Q: What does DFT (PBEsol) give for LiCrPBr (No. 156)?
A: The mean electron effective mass is 1.11 electron masses.